Task: estimate the GGA-PBEsol result for substitutional gallium on the zinc site in Ba₃Au₂Zn₂P₄ [P3̄m1] (1 out of 8).
Answer: substitution energy 0.28 eV

Q: What does r2SCAN meta-GGA give for As substituting for Ge in Sc10Ge3Te3 [P31m] (1 in 9)?
A: The substitution energy is -0.73 eV.

Task: estimate the r2SCAN meta-GGA result for substitutional aluminum on the gallium site in HfZr₂Ga₂ [P4/mbm] (1 out of 12).
Answer: substitution energy 0.46 eV

Q: What does r2SCAN+SOC give for substitutional cadmium on the titanium site in Cu3Au-type TiPt₃ (1 out of 8) (remark: doubtful)?
A: The substitution energy is 1.63 eV.

Task: estimate the optPBE-vdW result for substitutional calcium on the yttrium site in Mg₂YAu [F4̄3m] (1 out of 8).
Answer: substitution energy 0.42 eV

Task: estimate the HSE06 hybrid DFT result for substitutional tin on the germanium site in Cs₂GeSb₂ [C2/c] (1 out of 6) (remark: doubtful: it includes the strain energy of another functional's geometry).
Answer: substitution energy -0.25 eV

Task: estimate the r2SCAN+SOC result for substitutional zirconium on the niobium site (site 1 of 3) in Nb₃V₂C₂N₃ [P3m1] (1 out of 12).
Answer: substitution energy 0.52 eV

Q: What does HSE06 hybrid DFT give for substitutional nitrogen on the carbon site (next to 3 Nb and 3 Zr) in ZrNb₃Al₂C₂ [P3m1] (1 out of 8)?
A: The substitution energy is -1.14 eV.